Calculated properties

formula	space group	case	method	remark	result	lab value
tetragonal As2CuGa3Te2(100) surface	P-4m2	-	DFT-r2SCAN	may be polar	specific surface energy 0.57 J/m2	-
orthorhombic MoAl4 intermetallic	Cmmm	-	DFT-r2SCAN	-	mass per unit volume 3.87 g/cm³; ΔE vs. competing phases 422 meV/atom; cohesive energy 3.88 eV per atom; Fermi-level density of states 0.65 per eV per atom	MoAl4 (Cm): density = 4.287 g/cm³ (X-ray)
cubic MgZr3 intermetallic	Pm-3n	(210) surface plane	DFT-r2SCAN	-	specific surface energy 1.54 J/m2	-
hexagonal MnOs3 intermetallic	P63/mmc	-	DFT-r2SCAN	-	net magnetization 0.28 μ_B/atom	-
cubic ordered Hg0.125Cd0.875Te	F-43m	-	AMSET without the carriers' screening of phonons (r2SCAN's bands fitted to HSE06's, with spin-orbit coupling)	-	fraction of electron scattering due to polar phonons in the pure crystal at 600 K 96 %; ratio of the maximum n-type power factor along the best axis to the worst-axis power factor at the same carrier concentration (AMSET, 600 K) 1.0; maximum n-type power factor along the best axis at 600 K (AMSET) 4.0 μW/(cm K²); AMSET n-type conductivity at 600 K for n = 10¹⁹ cm⁻³ 286 S/cm; μ_e (n = 10¹⁹ cm⁻³, 600 K, AMSET) 179 cm2/V·s	-
Be4Se3S	P-4m2	-	a fit to the RPA's screening (on r2SCAN's bands)	-	inverse screening radius 1.29 Å⁻¹	-
orthorhombic gadolinium iron oxide (Gd3FeO6)	Cmc21	-	r2SCAN+U	without scattering by spins	lattice thermal conductivity along the a axis at 600 K from the Boltzmann transport equation with r2SCAN+U 2.40 W/(m K); lattice contribution to the thermal conductivity along b at 600 K (Peierls–Boltzmann equation, r2SCAN with a Hubbard U correction) 2.07 W/(m K); lattice thermal conductivity along the c axis at 600 K (BTE, r2SCAN+U) 3.09 W/(m K); maximum directional κ_L at 600 K from the r2SCAN+U phonon Boltzmann transport equation 3.09 W/(m K); orientation-averaged κ_ph at 600 K with all elements monoisotopic (Boltzmann transport, r2SCAN with a Hubbard U correction) 2.52 W/(m K)	-
monoclinic AsBePSn	Cc	-	DFT-r2SCAN	-	ΔH_f -0.27 eV per atom	-
orthorhombic yttrium rhodium germanide (Y2RhGe)	Amm2	-	DFT-r2SCAN	-	elastic shear modulus 32 GPa; Young's modulus 87 GPa	-
orthorhombic N2SiZn	-	-	r2SCAN+D4	-	net magnetization 0.00 μ_B/atom	-
triclinic N2O11Zr7	P1	-	DFT-r2SCAN	-	ΔH_f -3.37 eV per atom	-
Mg2OSe	Pmmn	-	DFT-r2SCAN	-	elastic shear modulus 55 GPa; Young's modulus 138 GPa	-
tetragonal bismuth oxide (Bi2O3)	P-421c	-	DFT-r2SCAN	-	net magnetization 0.00 μ_B/atom	-
tetragonal Fe4Ni15Al intermetallic	P4/mmm	-	DFT-r2SCAN	-	mass per unit volume 8.65 g/cm³; ΔE vs. competing phases 0 meV/atom; cohesive energy 4.78 eV per atom; Fermi-level density of states 0.53 per eV per atom	-
rhombohedral AsCa2I	R-3m	-	r2SCAN+rVV10	-	ΔH_f -1.65 eV per atom	-
orthorhombic terbium gallium oxide (Tb3GaO6)	Cmc21	-	an optimally tuned hybrid (PBE-based)	4f levels left out	calculated difference between the minimum direct gap and the fundamental gap with the optimally tuned hybrid functional 0.15 eV; tuned short-range Hartree–Fock exchange fraction 26.6 %; spread Ω of the Wannier function used in the optimal tuning 1.41 Å²	-
Ti2C	Fd-3m	-	DFT-PBEsol	-	ΔH_f -0.71 eV per atom	-
tetragonal thallium aluminum telluride (TlAlTe2)	I4/mcm	-	DFT-HSE06	-	smallest HSE06 direct gap between the first and second conduction bands near the band edge (up to 5 eV) 1.78 eV	-
Be2SeS	P-4m2	-	DFT-HSE06	-	κ_ph at 300 K along the most thermally conductive direction, from the BTE at the HSE06 level 92.94 W/(m K)	-
Th3PN3	R3m	temperature: 600, bands: hse06, carriers: holes, doping: 19	strained cells' stresses (r2SCAN)	-	longitudinal modulus used as AMSET input 210 GPa	-
tetragonal silver zinc gallium telluride (AgZn2GaTe4)	I-42m	-	perturbation theory (r2SCAN)	-	ion-clamped dielectric constant passed to AMSET 8.8	-
monoclinic ClS4Sb3	C2/m	-	DFT-HSE06	-	calculated band-gap energy 1.88 eV	-
rhombohedral calcium iridium oxide (Ca3IrO6)	R-3	-	Meep, on r2SCAN with the gap of HSE06	-	wire-grid polarizer extinction ratio at 248 nm 0.4 dB; wire-grid transmittance T at λ = 248 nm 95 %	-
monoclinic As2CaHfO8(20-1) surface	C2/m	-	r2SCAN+rVV10	-	specific surface energy 0.88 J/m2	-
AgZnInTe3	Cm	-	DFT-HSE06	-	calculated minimum direct band gap 1.02 eV	-
Ni3SeO6	R3	temperature: 300, grain: 20	Boltzmann equation in the hybrid HSE06	without scattering by spins	mean phonon thermal conductivity at 300 K from Boltzmann transport with the HSE06 hybrid functional 12.25 W/(m K); smallest eigenvalue of κ_lat (HSE06, phonon BTE, T = 300 K) 11.90 W/(m K); max/min LTC anisotropy at 300 K (DFT-HSE06 + BTE) 1.04; average lattice thermal conductivity at 300 K for a grain size of 20 nm (HSE06) 4.06 W/(m K)	-
monoclinic Li3O6SbZn2	C2/m	-	Boltzmann equation in r2SCAN	-	mode-averaged phonon linewidth normalized by frequency at 300 K with the r2SCAN meta-GGA 12.1 %	-
monoclinic InSbSe	Pm	-	an independent-particle absorption spectrum (r2SCAN+rVV10, shifted to HSE06's gap)	-	calculated optical absorption edge minus bandgap 0.44 eV; optical birefringence at 589 nm 0.397; 589 nm refractive index 3.42	-
monoclinic strontium aluminum arsenide (Sr3Al2As4)	C2/c	-	r2SCANh, of the electrons alone, at long wavelengths	-	optical anisotropy Δn 0.132; index of refraction 2.760	-
orthorhombic silver cadmium aluminum selenide (AgCd2AlSe4)	Pmn21	-	DFT-r2SCAN	-	net magnetization 0.00 μ_B/atom	-
SrCa2O3	P-3m1	-	DFT-HSE06	-	calculated band-gap energy 5.01 eV	-
tetragonal calcium cadmium selenide (CaCd3Se4)	I-42m	(102) surface plane	r2SCAN+rVV10	-	specific surface energy 0.49 J/m2	-